First-principles data

crystal; symmetry; case; method; intraband plasma energy ħω_p [eV]
LiSr3Al; Cmcm, no. 63; -; r2SCAN+rVV10, from the optical spectrum; 2.40
Ti2Ta2In; I4/mmm, no. 139; -; r2SCAN, from the optical spectrum; 4.47
Li2Sr3Nb4O13; I4/mmm, no. 139; -; r2SCAN+rVV10, from the optical spectrum; 2.98
Sc2In2Se; R-3m, no. 166; -; r2SCAN, from the optical spectrum; 4.34
Bi; Im-3m; -; r2SCAN+rVV10, from the optical spectrum; 10.57
KCuMnSe3; P21/m, no. 11; -; r2SCAN, from the optical spectrum; 1.72
La3SbSe2; C2/m, no. 12; -; r2SCAN, from the optical spectrum; 3.49
Fe4Co5; I4/mmm, no. 139; -; r2SCAN, from the optical spectrum; 6.96
B2 ScZn; Pm-3m; wavelength: 555, thickness: 200; PBEsol, from the optical spectrum; 4.50
Sc2S; Pnma, no. 62; wavelength: 633, thickness: 10; r2SCAN, from the optical spectrum; 1.49
V2Si; Pnma, no. 62; -; r2SCAN, from the optical spectrum; 1.57
Hf4BN2; Cmcm, no. 63; -; r2SCAN, from the optical spectrum; 3.20
Y4ZnSe3; I4/mmm, no. 139; -; r2SCAN, from the optical spectrum; 2.45
DyMn2Si2; I4/mmm, no. 139; -; r2SCAN, from the optical spectrum; 3.33
ThCu3; P63/mmc, no. 194; -; r2SCAN, from the optical spectrum; 3.61
TiTa6Mo5; Cmmm; -; r2SCAN+rVV10, from the optical spectrum; 5.70
Zr5GeSb3; P63/mcm, no. 193; -; r2SCAN, from the optical spectrum; 2.76
Mg6TlIn3; P21/m, no. 11; wavelength: 1240, thickness: 10; r2SCAN, from the optical spectrum; 6.55
MgPd2Sn2; Pmmn, no. 59; -; r2SCAN, from the optical spectrum; 5.47
BaMgSb2; I4/mmm, no. 139; -; r2SCAN+rVV10, from the optical spectrum; 3.26
Ca2Rh12Sb7; P-6, no. 174; -; r2SCAN, from the optical spectrum; 1.77
Hf4NiBi2; I4/mcm, no. 140; -; r2SCAN, from the optical spectrum; 2.12
MoZn7; Fm-3m, no. 225; -; r2SCAN, from the optical spectrum; 4.39
Zr3TlS; Cmcm; -; r2SCAN, from the optical spectrum; 3.17